amorphous In-Ga-Zn oxide (In:Ga:Zn = 1:2:1), O atom (neighbours Ga at 2.00 Å (which has 5 O), Zn at 2.10 Å (5 O), In at 2.11 Å (5 O), In at 2.12 Å (5 O)), defect-free, quenched sample 2, 1 eV broadening, energy scale calibrated to ZnO's measured peak | r2SCAN with half a core hole (remark: not checked against measurements; a learned potential made the glass) | O K-edge absorption cross section at the 1st of 3 peaks 0.66 Mb | cross section at the 2nd of 3 maxima in the O K-edge NEXAFS 1.05 Mb | photoabsorption cross-section σ at the 3rd of 3 O K-edge peaks 0.84 Mb
amorphous In-Ga-Zn oxide (In:Ga:Zn = 2:1:2), O atom (neighbours Ga at 1.85 Å (which has 4 O), Ga at 1.92 Å (5 O), Zn at 1.99 Å (4 O)), defect-free, quenched sample 3, 1 eV broadening, energy scale calibrated to ZnO's measured peak | r2SCAN with a full core hole (remark: not checked against measurements; a learned potential made the glass) | O K-edge absorption cross section at the 1st of 4 peaks 1.12 Mb | cross section at the 2nd of 4 maxima in the O K-edge NEXAFS 0.83 Mb | photoabsorption cross-section σ at the 3rd of 4 O K-edge peaks 0.70 Mb | maximum cross-section of the 4th of 4 peaks in the O K-edge absorption spectrum 0.38 Mb
amorphous Ga₂O₃, O atom (neighbours Ga at 1.83 Å (which has 4 O), Ga at 1.91 Å (5 O), Ga at 1.94 Å (5 O)), defect-free, melt-quenched sample 3, broadened by 1 eV, energy scale aligned to the experimental peak of ZnO | r2SCAN with a full core hole (remark: not checked against measurements; a learned potential made the glass) | O K-edge absorption cross section at the 1st of 3 peaks 1.33 Mb | cross section at the 2nd of 3 maxima in the O K-edge NEXAFS 0.72 Mb | photoabsorption cross-section σ at the 3rd of 3 O K-edge peaks 0.85 Mb
amorphous InGaZnO₄ cooled from the melt at 270 K/ps, O atom (neighbours Ga at 1.87 Å (which has 4 O), Ga at 2.04 Å (5 O), Zn at 2.24 Å (5 O), In at 2.25 Å (6 O), Zn at 2.48 Å (3 O); 3.72 Å from the defect) at an O vacancy (charge 0; the missing O was bonded to 1 In and 2 Zn; nearest metals Zn at 1.4 Å, In at 1.7 Å, Zn at 1.8 Å, In at 3.2 Å and Zn at 3.5 Å), 1 eV line broadening, absolute energy scale set by the measured peak of ZnO | r2SCAN with half a core hole (remark: not checked against measurements; a learned potential made the glass; the structure isn't a minimum in HSE06) | O K-edge absorption cross section at the 1st of 2 peaks 1.23 Mb | cross section at the 2nd of 2 maxima in the O K-edge NEXAFS 1.04 Mb
amorphous In-Ga-Zn oxide (In:Ga:Zn = 3:1:1), O atom (neighbours In at 2.09 Å (which has 5 O), In at 2.11 Å (6 O), In at 2.14 Å (6 O)), defect-free, quenched sample 4, 1 eV broadening, energy scale calibrated to ZnO's measured peak | r2SCAN with half a core hole (remark: not checked against measurements; a learned potential made the glass) | O K-edge absorption cross section at the 1st of 2 peaks 1.01 Mb | cross section at the 2nd of 2 maxima in the O K-edge NEXAFS 1.10 Mb
indium zinc oxide (amorphous, 1 In per 3 Zn), O atom (neighbours Zn at 1.84 Å (which has 3 O), Zn at 1.92 Å (4 O), Zn at 2.01 Å (4 O), Zn at 2.12 Å (5 O); 2.83 Å from the defect) at an O vacancy (charge +2; the missing O was bonded to 2 In and 1 Zn; nearest metals In at 2.3 Å, Zn at 2.3 Å, In at 2.7 Å, Zn at 2.8 Å and Zn at 2.9 Å), 1 eV line broadening, absolute energy scale set by the measured peak of ZnO | r2SCAN with half a core hole (remark: not checked against measurements; a learned potential made the glass) | O K-edge absorption cross section at the 1st of 2 peaks 0.91 Mb | cross section at the 2nd of 2 maxima in the O K-edge NEXAFS 1.05 Mb
amorphous InGaZnO_x (In/Ga/Zn molar ratio 4/1/1), O atom (of a hydroxyl; neighbours Ga at 2.00 Å (which has 6 O), In at 2.18 Å (6 O), In at 2.51 Å (6 O); H at 0.993 Å; 0.99 Å from the defect) at interstitial H (charge +1; as a hydroxyl; nearest metals Ga at 2.4 Å, In at 2.6 Å, In at 2.6 Å, In at 2.9 Å and Ga at 3.2 Å), 1 eV line broadening, absolute energy scale set by the measured peak of ZnO | r2SCAN with a full core hole (remark: not checked against measurements; a learned potential made the glass) | O K-edge absorption cross section at the 1st of 3 peaks 1.04 Mb | cross section at the 2nd of 3 maxima in the O K-edge NEXAFS 1.12 Mb | photoabsorption cross-section σ at the 3rd of 3 O K-edge peaks 0.36 Mb
amorphous InGaZnO_x (In/Ga/Zn molar ratio 1/3/6), O atom (neighbours Zn at 1.86 Å (which has 4 O), Zn at 1.90 Å (4 O), Zn at 1.92 Å (4 O)), defect-free, melt-quenched sample 1, broadened by 1 eV, energy scale aligned to the experimental peak of ZnO | LAK with a full core hole on r2SCAN geometries (remark: not checked against measurements; a learned potential made the glass) | O K-edge absorption cross section at the 1st of 3 peaks 0.83 Mb | cross section at the 2nd of 3 maxima in the O K-edge NEXAFS 0.82 Mb | photoabsorption cross-section σ at the 3rd of 3 O K-edge peaks 0.46 Mb